When C_Ga at the Ga core of the perfect 60° dislocation in GaAs (F-43m, #216) (Burgers vector 1/2⟨110⟩, line along ⟨110⟩, glide plane (111), core structure: glide set, with a 5/7 ring and a single period, one defect per 16.0 Å of line) is calculated with HSE06 on r2SCAN geometries (remark: the same calculation in r2SCAN missed its lab check in Si), the dislocation binding energy for a Fermi level 0.17 eV above the valence band maximum, positive if attractive is 1.31 eV and the dislocation binding energy for a Fermi level 1.08 eV above the valence band maximum, positive if attractive is 2.53 eV.
When H interstitial at the P-core Lomer dislocation in GaP (F-43m, #216) (Burgers vector 1/2⟨110⟩, line along ⟨110⟩, glide plane (001), core structure: 5/7 ring, one defect per 15.4 Å of line) is calculated with dielectric-dependent r2SCAN hybrid on r2SCAN geometries (remark: the same calculation in r2SCAN missed its lab check in Si; may be much too strong, as the cell's other dislocations add to the shear; includes the potential of a charged line, which depends on the cell; the crystal between the cell's cores is strongly sheared), the segregation energy from the bulk (charge state +1) to the dislocation core (charge state -1), Fermi level at mid-gap, sign chosen so that positive means attraction is 1.26 eV.
When interstitial C at the perfect 60° dislocation in C (Fd-3m) (Burgers vector 1/2⟨110⟩, line along ⟨110⟩, glide plane (111), core structure: glide set, with a 5/7 ring and its core atoms paired along the line, one defect per 10.1 Å of line) is calculated with DFT (r2SCAN) (remark: this method missed its lab check in Si), the Eb to the dislocation (q = 0, Eb > 0 attractive) is 8.15 eV, the Eb to the dislocation (q = +1, Eb > 0 attractive) is 7.94 eV and the Eb to the dislocation (q = -1, Eb > 0 attractive) is 9.29 eV.
When Pt interstitial at the 30° Shockley partial dislocation in Si (Fd-3m, #227) (Burgers vector 1/6⟨112⟩, line along ⟨110⟩, glide plane (111), core structure: glide set, with its core atoms paired along the line, one defect per 15.4 Å of line) is calculated with HSE06 on r2SCAN geometries (remark: the same calculation in r2SCAN missed its lab check), the dislocation binding energy for a Fermi level 0.16 eV above the valence band maximum, positive if attractive is 1.22 eV and the dislocation binding energy for a Fermi level 1.11 eV above the valence band maximum, positive if attractive is 1.22 eV.
When substitutional Ge on the Al site at the Al-core 90° Shockley partial in AlSb (F-43m, #216) (Burgers vector 1/6⟨112⟩, line along ⟨110⟩, glide plane (111), core structure: glide set, with the double-period reconstruction, one defect per 17.5 Å of line) is calculated with dielectric-dependent r2SCAN hybrid on r2SCAN geometries (remark: the same calculation in r2SCAN missed its lab check in Si; includes the potential of a charged line, which depends on the cell), the Eb to the dislocation (q = +1, Eb > 0 attractive) is 1.05 eV.
When In vacancy at the In-type core of a perfect 60-degree dislocation in InP (F-43m, #216) (Burgers vector 1/2⟨110⟩, line along ⟨110⟩, glide plane (111), core structure: glide set, with a 5/7 ring and a single period, one defect per 16.7 Å of line) is calculated with HSE06 on r2SCAN geometries (remark: the same calculation in r2SCAN missed its lab check in Si; includes the potential of a charged line, which depends on the cell; a neighbour fills the vacancy at the core or in the bulk), the dislocation binding energy for a Fermi level 0.24 eV above the valence band maximum, positive if attractive is 1.58 eV and the dislocation binding energy for a Fermi level 1.2 eV above the valence band maximum, positive if attractive is 2.54 eV.
We ran HSE06 on r2SCAN geometries on substitutional Sc on the Si site at the Si-core 90° Shockley partial in SiC (F-43m, #216) (Burgers vector 1/6⟨112⟩, line along ⟨110⟩, glide plane (111), core structure: glide set, with the double-period reconstruction, one defect per 12.3 Å of line) (remark: the same calculation in r2SCAN missed its lab check in Si) and found that its segregation energy from the bulk (charge state -1) to the dislocation core (charge state +1), Fermi level at mid-gap, sign chosen so that positive means attraction is 2.52 eV, its Eb to the dislocation (q = 0, Eb > 0 attractive) is 2.70 eV and its Eb to the dislocation (q = -1, Eb > 0 attractive) is 1.48 eV.
When V_N at the perfect basal screw dislocation in AlN (P6_3mc, #186) (Burgers vector 1/3⟨11-20⟩, line along ⟨11-20⟩, core structure: shuffle set, in the middle of a six-membered ring, one defect per 12.4 Å of line) is calculated with HSE06 on r2SCAN geometries (remark: the same calculation in r2SCAN missed its lab check in Si), the Eb to the dislocation (q = +1, Eb > 0 attractive) is 1.24 eV, the Eb to the dislocation (q = +3, Eb > 0 attractive) is 2.77 eV, the Eb to the dislocation (q = 0, Eb > 0 attractive) is 2.03 eV, the Eb to the dislocation (q = -1, Eb > 0 attractive) is 3.03 eV and the Eb to the dislocation (q = -2, Eb > 0 attractive) is 3.35 eV.